{"compound": "ordered AgGa2.5Al0.5", "space_group": "I4/mmm", "method": "r2SCAN meta-GGA", "density of states within about 0.2 eV of the Fermi energy [states/eV per atom]": 0.386}
{"compound": "AlLa3O", "space_group": "Pm-3m", "system": "+1.12% shear strain between [110] and [001]", "method": "optB88-vdW", "density of states within about 0.2 eV of the Fermi energy [states/eV per atom]": 0.525, "energy difference ΔE with respect to the unstrained lattice [meV per atom]": 0.339, "stress in shear [GPa]": 0.375}
{"compound": "CuInSn", "space_group": "P63mc", "method": "AM05", "density of states within about 0.2 eV of the Fermi energy [states/eV per atom]": 0.421}
{"compound": "AuNi2Sn2", "space_group": "P3m1", "system": "at 12 GPa", "method": "DFT (PBEsol)", "density of states within about 0.2 eV of the Fermi energy [states/eV per atom]": 0.371}
{"compound": "IrMnNiV", "space_group": "Pmmm", "method": "DFT (PBEsol)", "remark": "doubtful", "density of states within about 0.2 eV of the Fermi energy [states/eV per atom]": 0.773, "mean Fermi velocity ⟨v_F⟩ [10⁵ m/s]": 3.338, "near-E_F spin polarization [%]": 2.20, "largest local spin magnetic moment μ_spin [μ_B]": 1.888}
{"compound": "C3Mo2Ti2", "space_group": "C2/m", "system": "+2.25% biaxial strain in the (001) plane", "method": "DFT (PBEsol)", "density of states within about 0.2 eV of the Fermi energy [states/eV per atom]": 0.401, "energy difference ΔE with respect to the unstrained lattice [meV per atom]": 16.88, "avg. in-plane stress (+ = tension) [GPa]": 10.25}
{"compound": "MgRhY2", "space_group": "P4/mmm", "method": "HISS", "density of states within about 0.2 eV of the Fermi energy [states/eV per atom]": 0.667}
{"compound": "HfIr2Mg", "space_group": "Fm-3m", "method": "AM05+SOC", "density of states within about 0.2 eV of the Fermi energy [states/eV per atom]": 0.086}
{"compound": "Lu4N3", "space_group": "I4/mmm", "method": "HSE06 hybrid DFT", "density of states within about 0.2 eV of the Fermi energy [states/eV per atom]": 0.235}
{"compound": "CaMgIn", "space_group": "P4/nmm", "system": "at 4 GPa", "method": "DFT (PBEsol)", "density of states within about 0.2 eV of the Fermi energy [states/eV per atom]": 0.401}
{"compound": "Mg2BiS", "space_group": "R-3m", "method": "MVS", "density of states within about 0.2 eV of the Fermi energy [states/eV per atom]": 0.209, "mean Fermi velocity ⟨v_F⟩ [10⁵ m/s]": 9.486}
{"compound": "InSn2Te3", "space_group": "P-3m1", "method": "DFT-LDA", "density of states within about 0.2 eV of the Fermi energy [states/eV per atom]": 0.410}
{"compound": "AsIn5PSb3", "space_group": "R3m", "method": "HSE06 hybrid DFT", "density of states within about 0.2 eV of the Fermi energy [states/eV per atom]": 0.029}
{"compound": "ZrMoS4", "space_group": "Cm", "method": "vdW-DF3-opt1", "density of states within about 0.2 eV of the Fermi energy [states/eV per atom]": 0.585}
{"compound": "CuIr2Zn", "space_group": "P4mm", "method": "optB88-vdW", "density of states within about 0.2 eV of the Fermi energy [states/eV per atom]": 0.742, "mean Fermi velocity ⟨v_F⟩ [10⁵ m/s]": 3.461}
{"compound": "Mo3S2Se4", "space_group": "P-3m1", "method": "r2SCAN meta-GGA", "density of states within about 0.2 eV of the Fermi energy [states/eV per atom]": 0.414}
{"compound": "Co2GaGe", "space_group": "Fm-3m", "system": "+1.5% biaxial strain in the (001) plane", "method": "DFT (PBEsol)", "density of states within about 0.2 eV of the Fermi energy [states/eV per atom]": 0.424, "mean Fermi velocity ⟨v_F⟩ [10⁵ m/s]": 4.385, "near-E_F spin polarization [%]": 26.50, "largest local spin magnetic moment μ_spin [μ_B]": 0.645, "energy difference ΔE with respect to the unstrained lattice [meV per atom]": 4.077, "avg. in-plane stress (+ = tension) [GPa]": 3.680}
{"compound": "CGaHfTa", "space_group": "P-3m1", "system": "+1% biaxial strain in the (11-20) plane, other dimensions held", "method": "r2SCAN meta-GGA", "density of states within about 0.2 eV of the Fermi energy [states/eV per atom]": 0.279, "energy difference ΔE with respect to the unstrained lattice [meV per atom]": 3.844, "avg. in-plane stress (+ = tension) [GPa]": 4.041}
{"compound": "GaIr2Zn", "space_group": "P4/mmm", "method": "rev-vdW-DF2", "density of states within about 0.2 eV of the Fermi energy [states/eV per atom]": 0.220, "mean Fermi velocity ⟨v_F⟩ [10⁵ m/s]": 9.853}
{"compound": "Al4Cu3Pt", "space_group": "P4/mmm", "method": "optB86b-vdW", "density of states within about 0.2 eV of the Fermi energy [states/eV per atom]": 0.262}
{"compound": "Cu4Zn5", "space_group": "I4/mmm", "system": "on the lattice of Au5Cu4", "method": "r²SCAN+rVV10+SOC", "density of states within about 0.2 eV of the Fermi energy [states/eV per atom]": 0.232}
{"compound": "ordered Mg0.5Cd1.5Pd", "space_group": "P6/mmm", "method": "DFT (PBEsol)", "density of states within about 0.2 eV of the Fermi energy [states/eV per atom]": 0.391, "Hill shear modulus [GPa]": 26.73, "polycrystalline Young's modulus (Hill) [GPa]": 72.97, "C11 [GPa]": 104.9, "C12 [GPa]": 73.53, "C13 [GPa]": 72.99}
{"compound": "Al2MoPt3", "space_group": "P4/mmm", "method": "BEEF-vdW", "density of states within about 0.2 eV of the Fermi energy [states/eV per atom]": 0.533, "Hill shear modulus [GPa]": 74.66, "polycrystalline Young's modulus (Hill) [GPa]": 199.7, "C11 [GPa]": 307.8, "C12 [GPa]": 129.2, "C13 [GPa]": 172.3}
{"compound": "Al3CoRh2", "space_group": "P-3m1", "method": "r2SCAN meta-GGA", "density of states within about 0.2 eV of the Fermi energy [states/eV per atom]": 0.314, "Drude plasma energy ħω_p averaged over directions [eV]": 4.474, "ħω_p,ab [eV]": 4.472, "ħω_p,c [eV]": 4.479, "mean ρ_0 × λ over crystal directions [10⁻¹⁶ Ω m²]": 18.22, "bulk resistivity × MFP, basal plane [10⁻¹⁶ Ω m²]": 18.24}
{"compound": "IrNbTa2", "space_group": "Ama2", "method": "r²SCAN+D3(BJ)-ATM", "density of states within about 0.2 eV of the Fermi energy [states/eV per atom]": 0.447}
{"compound": "MoGeSi", "space_group": "Fdd2", "method": "HSE03", "density of states within about 0.2 eV of the Fermi energy [states/eV per atom]": 0.121}
{"compound": "Ga4PBiSb2", "space_group": "R3m", "method": "DFT-LDA", "density of states within about 0.2 eV of the Fermi energy [states/eV per atom]": 0.082}
{"compound": "CLu3", "space_group": "Immm", "method": "r2SCAN meta-GGA", "density of states within about 0.2 eV of the Fermi energy [states/eV per atom]": 1.043, "mean Fermi velocity ⟨v_F⟩ [10⁵ m/s]": 2.159, "Hill shear modulus [GPa]": 45.90, "polycrystalline Young's modulus (Hill) [GPa]": 112.1, "Poisson's ratio (Voigt–Reuss–Hill average)": 0.221, "v_L (polycrystal) [km/s]": 3.619}
{"compound": "Rh5Ni", "space_group": "P4/mmm", "system": "+2% uniaxial strain along [001], other dimensions held", "method": "r²SCAN-L", "density of states within about 0.2 eV of the Fermi energy [states/eV per atom]": 1.580, "energy difference ΔE with respect to the unstrained lattice [meV per atom]": 5.348, "uniaxial tensile stress (negative in compression) [GPa]": 6.587}
{"compound": "HfLi3Ti2", "space_group": "P4/mmm", "method": "r2SCAN meta-GGA", "density of states within about 0.2 eV of the Fermi energy [states/eV per atom]": 0.590, "near-E_F spin polarization [%]": -4.79, "largest local spin magnetic moment μ_spin [μ_B]": 1.045}
{"compound": "PdRuSi2", "space_group": "Fm-3m", "method": "SCAN+rVV10", "density of states within about 0.2 eV of the Fermi energy [states/eV per atom]": 0.828, "mean Fermi velocity ⟨v_F⟩ [10⁵ m/s]": 4.117}
{"compound": "CMgTi2", "space_group": "R3m", "method": "HSEsol", "density of states within about 0.2 eV of the Fermi energy [states/eV per atom]": 0.451, "mean Fermi velocity ⟨v_F⟩ [10⁵ m/s]": 4.111}